DFT results

Compound & Symmetry & Case & Functional & QTAIM charge of the Ir atom with the defect in the +5 charge state [e] & QTAIM charge of the Ir atom with the defect in the +4 charge state [e] & QTAIM charge of the Ir atom with the defect in the +3 charge state [e] & QTAIM charge of the Ir atom with the defect in the +2 charge state [e] & QTAIM charge of the Ir atom with the defect in the +1 charge state [e] & QTAIM charge of the Ir atom with the defect in the 0 charge state [e] \\
\hline
rhombohedral BaTiO$_{3}$ & R3m, rhombohedral & iridium on the titanium site & DFT (r2SCAN) & 2.53 & 2.45 & 2.35 & 2.22 & 2.00 & 1.77 \\